Compound & Symmetry & Case & Method & Remark & Result \\
\hline
ordered Li$_{4}$Sn$_{0.5}$Si$_{0.5}$O$_{4}$ & #38 & - & mBJ & - & conduction-band effective mass 0.84 mₑ \\
InZnAsS & #160 & - & PET-MAD-S 1.6 (machine-learned potential) & - & ΔE$_{f}$ -0.59 eV/atom \\
In4Ga2N3As3 & P3m1 & - & DFT (r2SCAN) & - & theoretical bandgap energy 0.00 eV \\
Nb2SSeTe2 & P3m1 & fixed Mo2SSeTe2 cell & r2SCAN+SOC & - & density of states within about 0.4 eV of the Fermi energy 0.845 states/eV per atom \\
MgBa$_{2}$F$_{6}$ & #139 & - & PET-MAD-S 1.6 (machine-learned potential) & - & frequency of the lowest Γ-point optical mode (negative values denote imaginary frequencies) 82.55 cm^-1 \\
ordered Hf$_{0.5}$Ti$_{1.5}$CSe & #156 & - & PET-OMat-S (machine-learned potential) & - & frequency of the lowest Γ-point optical mode (negative values denote imaginary frequencies) 98.82 cm^-1 \\
Au$_{2}$AgCo$_{3}$Sb$_{6}$ & #148 & - & hybrid DFT (HSE06) & doubtful: it includes the strain energy of another functional's geometry & ΔE$_{f}$ 0.05 eV/atom \\
MgLiP & P4/nmm & - & PET-OMat-S (machine-learned potential) & - & frequency of the lowest Γ-point optical mode (negative values denote imaginary frequencies) 160.3 cm^-1 \\
ordered ZnSe$_{0.25}$S$_{0.25}$Te$_{0.5}$ & #39 & - & DD-RSH-CAM & - & theoretical bandgap energy 2.56 eV \\
IrLaMgGe$_{2}$ & #119 & ε_[001] = +1.2%, uniaxial & BLYP & - & theoretical bandgap energy 0.00 eV \\
Sn$_{3}$Hg$_{3}$Se$_{4}$Te$_{2}$ & #12 & - & DFT (r2SCAN) & - & average distance from the Hg site to its 6 nearest neighbors 3.001 Å \\
Ir$_{2}$ZnGe & #225 & - & PET-OMat-S (machine-learned potential) & - & frequency of the lowest Γ-point optical mode (negative values denote imaginary frequencies) 128.6 cm^-1 \\